Compound	Case	Method	Remark	Result
bare CoSi2(111), ending in a Si-Co-Si trilayer	Si atom (bonded to 4 I, and to Si of the surface) of intact adsorbed SiI4, coverage 0.91 per nm²	RPBE ΔSCF on r2SCAN+rVV10 geometries	not checked against measurements; at best metastable, as a reacted form is lower	EB(Si 2p3/2) + Φ(adsorbate-free surface) − EB(Si 2p3/2 of Si bonded to 4 I in gas-phase SiI4) -2.62 eV
N-doped amorphous Ga-Zn-O (one N_O, Ga:Zn = 1:2)	O site originally coordinated by Ga (1.85 Å) and three Zn (2.01, 2.01 and 2.10 Å)	DFT (r2SCAN)	a learned potential made the glass; not checked against measurements, and a related check on crystals missed; a single hole may be bound too weakly; one site in one model; may include the glass's own relaxation	Ec − ε(+/0) 1.43 eV; Ec − ε(0/−) 1.19 eV; ε(+/0) − Ev 0.15 eV; ε(0/−) − Ev 0.39 eV